DFT results

HSE06 predicts that H_i near the amorphous-Al2O3/β-Ga2O3(-201) heterointerface (4.2 Å inside a-Al2O3 from interface 2, coordinated by 1 O (q = +1) or 2 Al (q = -1)) (remark: one site in one model; shallow levels aren't counted) has a stable charge across the gap of β-Ga2O3 of 1 e.